DFT results

r2SCAN+D3(BJ)-ATM gives Se$_{\mathrm{As}}$ (next to 1 Ca, 3 Y and 2 Zr) in CaY$_{2}$ZrAs$_{4}$ in P2/m, No. 10 (1 of 16 replaced) (remark: doubtful: it includes the strain energy of another functional's geometry) a substitution energy of -1.12 eV.
HISS predicts that Ag substituting for In in Hf2Nb2In in I4/mmm (1 in 5) has a D(E) averaged from about 0.4 eV below to about 0.4 eV above E$_{F}$ of 0.711 states/eV per atom.
GGA-PBEsol predicts that the Mg$_{7}$Zn$_{2}$Al$_{2}$ (100) surface in C2/m, No. 12 (10.6 Å thick) has a D(E) averaged from about 0.2 eV below to about 0.2 eV above E$_{F}$ of 0.436 states/eV per atom.
r²SCAN gives C$_{\mathrm{N}}$ in ZnTa$_{2}$N$_{4}$ in Fd-3m, No. 227 (1 of 32 replaced) an a-axis length of 8.749 Å, a mean distance between the dopant and its 4 nearest neighbours of 2.104 Å and a ΔV/V (per-atom volumes) of 0.716 %.
GGA-PBEsol predicts that Cu$_{2}$ZnO$_{4}$ in Fd-3m, No. 227 has a formation energy from the elements of -0.75 eV per atom.
r²SCAN gives a slab model of the (110) surface of Zr$_{3}$RuO (thickness: approx. 9 Å, indexing: ordered cell) a work function φ of 3.33 eV.
r²SCAN gives B substituting for Al (site 3 of 3) in GaAl5P6 in P-4m2 (1 in 20) a substitution energy of 1.94 eV.
GGA-PBEsol predicts that Ti$_{4}$Ru$_{3}$Cu in Fmmm, No. 69 has a V/N of 14.1 A^3/atom.
PET-OMAD-S (machine-learned potential) gives Cd$_{5}$Hg$_{7}$S$_{10}$Se$_{2}$ in Pm, No. 6 a transverse sound velocity v$_{t}$ of the polycrystalline aggregate of 1.499 km/s and a Debye temperature Θ$_{D}$ from the average sound velocity of 170.9 K.
HSE predicts that the ZrCoSi$_{3}$ (100) surface in Cmmm, No. 65 (3.8 Å thick) has a computed electronic band gap of 0.00 eV.
r2SCAN+SOC predicts that Ba4MgIn in P4/mmm (remark: doubtful) has a D(E) averaged from about 0.2 eV below to about 0.2 eV above E$_{F}$ of 0.768 states/eV per atom.
GGA-PBEsol predicts that the Sr$_{8}$Ca (100) surface in I4/mmm, No. 139 (12.4 Å thick) has a surface formation energy of 0.47 J/m².
r²SCAN predicts that MgCdZnO$_{3}$ in C2/m, No. 12 has an a-axis length of 13.78 Å, a cell parameter along the b axis of 3.088 Å and a cell length c of 6.254 Å.
optPBE-vdW predicts that TiCo6Al in P4/mmm has a D(E) averaged from about 0.4 eV below to about 0.4 eV above E$_{F}$ of 1.348 states/eV per atom, a spin polarization ratio near the Fermi energy of -52.26 % and a maximum local spin moment of 1.323 μ_B.
HSE predicts that SnHg$_{3}$S$_{4}$ in I-42m, No. 121 has a V/N of 27.9 A^3/atom.
vdW-DF-cx gives Ba$_{3}$SrAs in R-3m, No. 166 a D(E) averaged from about 0.4 eV below to about 0.4 eV above E$_{F}$ of 1.010 states/eV per atom.
r²SCAN predicts that neutral V$_{\mathrm{B}}$ in BSiPN$_{4}$ in R3, No. 146 (56-site supercell) has a total magnetization of the cell of 3 μ_B and a maximum local spin moment of 0.471 μ_B.
GGA-PBEsol gives TiMn$_{2}$ in Fd-3m, No. 227 a D(E) averaged from about 0.4 eV below to about 0.4 eV above E$_{F}$ of 1.283 states/eV per atom, a spin polarization ratio near the Fermi energy of 12.01 % and a maximum local spin moment of 0.505 μ_B.
r2SCAN+D3(BJ)-ATM predicts that Ge$_{\mathrm{In}}$ (next to 3 P and 1 Sb) in ordered InP$_{0.5}$As$_{0.25}$Sb$_{0.25}$ in P3m1, No. 156 (1 of 16 replaced) (remark: doubtful: the moment doesn't fit the electron count, so bands are partly filled on this k-mesh) has a total magnetization of the cell of 0.667 μ_B and a maximum local spin moment of 0.099 μ_B.
GGA-PBEsol predicts that C substituting for N (site 2 of 3) in Al4N3P in Pm (1 in 12) has a substitution energy of 3.02 eV.
r²SCAN predicts that neutral V$_{\mathrm{C}}$ (site 1 of 4) in ordered Ge$_{1.75}$Si$_{0.25}$C in P3m1, No. 156 (36-atom supercell, elemental reference states) has a formation enthalpy of -3.03 eV.
r²SCAN gives the (10-11) surface of GeSb2Se2Te2 in R-3m (10.6 Å film) an electron affinity (EA) of 4.40 eV.
rVV10 gives neutral O$_{\mathrm{i}}$ in ordered In$_{0.5}$Ga$_{0.5}$Se$_{0.875}$Te$_{0.125}$ in Pm, No. 6 (32-atom supercell, elemental reference states) a formation enthalpy of -2.17 eV.
HSE gives neutral V$_{\mathrm{Co}}$ in HfCoAs in Pnma, No. 62 (24-site supercell) a D(E) averaged from about 0.4 eV below to about 0.4 eV above E$_{F}$ of 0.284 states/eV per atom.
HSE gives Pd$_{\mathrm{Cd}}$ in wurtz-stannite Cu$_{2}$CdSiS$_{4}$ (1 of 4 replaced) a substitution energy of 1.94 eV.
SevenNet-l3i5+D3(BJ) (machine-learned potential) predicts that Cl$_{\mathrm{Br}}$ (4-fold site) in CsPbBr$_{3}$ in Cmcm, No. 63 (1 of 18 replaced) has a substitution energy of -0.22 eV.
HSE predicts that Ba$_{\mathrm{Sr}}$ in SrLaPd$_{2}$As$_{2}$ in P-3m1, No. 164 (1 of 4 replaced) (remark: doubtful: it includes the strain energy of another functional's geometry) has a substitution energy of 0.06 eV.
GGA-PBEsol predicts that a slab model of the (101) surface of Zr$_{4}$GaSi (thickness ≈ 8 Å, indices referred to the ordered cell, Al substituted for the outermost Ga) has a work function φ of 3.60 eV.
GGA-PBEsol gives Pt3AgGa2 in P4/mmm (remark: without LO-TO splitting) a highest phonon wavenumber at q = 0 (without LO–TO splitting) of 227 cm-1.
r²SCAN predicts that a neutral Rh-on-Ge antisite (site 1 of 3) in MgLa2Rh3Ge4 in P-4m2 (30-atom cell, from the pure elements) has a formation enthalpy of 1.28 eV.
MS-PBEl gives the TaAu$_{2}$Cu (110) surface in P4mm, No. 99 (8.1 Å thick) a work function φ of 4.53 eV.
TPSS gives neutral V$_{\mathrm{Rb}}$ (site 1 of 2) in CsRb$_{2}$YI$_{6}$ in R3, No. 146 (30-site supercell) (remark: doubtful: the moment doesn't fit the electron count, so bands are partly filled on this k-mesh) a total magnetization of the cell of 0.509 μ_B and a maximum local spin moment of 0.072 μ_B.